Simulation summary

* CdAs2 [Pna21]: r²SCAN+rVV10 density 5.37 g/cm³, energy above competing phases 24 meV/atom, cohesive energy 2.59 eV/atom; vs experimental value: CdAs2 (I4122): density = 5.86 g/cm³ (293 K)
* GdRuBe2B2 [No. 55]: r²SCAN density 7.29 g/cm³, energy above competing phases 180 meV/atom, cohesive energy 5.38 eV/atom, states at Fermi level 0.29 per eV per atom
* Ag5In12Sn [No. 97]: r²SCAN density 8.07 g/cm³, energy above competing phases 41 meV/atom, cohesive energy 2.59 eV/atom, states at Fermi level 0.35 per eV per atom
* ScWB4 [Cmmm]: r²SCAN density 7.61 g/cm³, energy above competing phases 126 meV/atom, cohesive energy 6.72 eV/atom, states at Fermi level 0.07 per eV per atom
* SrRh2B3 [No. 139]: PBEsol density 6.83 g/cm³, energy above competing phases 291 meV/atom, states at Fermi level 0.55 per eV per atom
* LuTe2 [C2/m]: r²SCAN density 7.06 g/cm³, energy above competing phases 48 meV/atom, cohesive energy 4.21 eV/atom
* NbNiGe [No. 62], no spin: r²SCAN density 8.78 g/cm³, cohesive energy 5.50 eV/atom, states at Fermi level 0.556 per eV per atom
* LiCuB3N3I2 [No. 4], no spin: r²SCAN+rVV10 density 3.79 g/cm³, cohesive energy 5.33 eV/atom
* AlBS3 [P63]: r²SCAN density 1.79 g/cm³, energy above competing phases 22 meV/atom, cohesive energy 4.58 eV/atom
* Ba4HgAl6O14 [No. 121]: r²SCAN density 4.25 g/cm³, energy above competing phases 52 meV/atom, cohesive energy 5.82 eV/atom
* Cu3TaSe2S2 [Cmm2]: r²SCAN density 5.68 g/cm³, energy above competing phases -2 meV/atom, cohesive energy 4.49 eV/atom
* Sr3Fe2TeO9 [No. 164]: r²SCAN+U density 5.78 g/cm³, energy above competing phases -19 meV/atom